DFT results

## TiAgCu2 [#225]
AM05 results
density of states within about 0.2 eV of the Fermi level: 0.793 states/eV per atom
mean Fermi velocity: 3.261 10⁵ m/s

## V5Mn5Si6 [#157]
MACE-MPA-0 (machine-learned potential) results
remark: not the ground state; without LO-TO splitting
highest zone-center phonon: 407 cm⁻¹

## Pb2TiRuO6 [#25], +0.8% isotropic strain within the (001) plane
DFT-HSE06 results
calculated band gap: 0.00 eV

## α-GeTe
rVV10 results
lattice constant a: 4.271 Å
lattice constant c: 11.15 Å
density: 5.663 g/cm³
mean distance to the nearest neighbour: 2.873 Å
shortest distance from Ge to another atom: 2.873 Å
measured: a = 4.164, c = 10.69 Å (rhombohedral, 298 K, hexagonal axes), density = 6.17 g/cm³ (single crystal, 298 K)